lanthanum zinc aluminum sulfide La3ZnAlS7 (No. 173)
functional: r²SCAN
per-atom electron population of the occupied La(5d) states: 1.7
per-atom electron population of the occupied La(4f) states: 0.2
band center ε_4f − E$_{VBM}$ of occupied La states: -1.29 eV
per-atom electron population of the occupied Zn(3d) states: 10
band center ε_3d − E$_{VBM}$ of occupied Zn states: -6.61 eV
per-atom electron population of the occupied Al(3p) states: 1.6

monoclinic Y$_{6}$Bi$_{3}$Sb$_{2}$Se (C2/m)
functional: r²SCAN+rVV10
zz component of the Sb electric-field-gradient tensor in its principal axis system: 1.66 ×10²¹ V/m²
Sb quadrupolar asymmetry parameter η$_{Q}$: 0.69
magnitude of C$_{Q}$(Sb): 21.8 MHz
maximum antimony nuclear quadrupole resonance (NQR) frequency: 6.07 MHz
zz component of the Se electric-field-gradient tensor in its principal axis system: 2.67 ×10²¹ V/m²
Se quadrupolar asymmetry parameter η$_{Q}$: 0.44

monoclinic intermetallic Co$_{2}$Ni$_{5}$Pt$_{4}$ (C2/m)
functional: r²SCAN
computed band gap E$_{g}$: 0.0 eV

tetragonal Sr$_{4}$SbAs$_{2}$ (I$\bar{4}$2d)
functional: r²SCAN+rVV10
formation enthalpy: -1.3 eV atom⁻¹